Computed values

monoclinic BiAlPAs (Cm, No. 8); PBEsol+D3 (remark: doubtful: the gap is so narrow that the bands may be crossed or inverted); calculated band gap: 0.1 eV
tetragonal ZrVCu₂Sn₄ (P4mm, No. 99); WC (remark: doubtful: it includes the strain energy of another functional's geometry); E_f: -0.1 eV atom⁻¹